Computed values

GGA-PBE predicts that Ca3Ni3Cu5Sn4 in P63mc, hexagonal has a maximum local spin moment of 0.000 μB.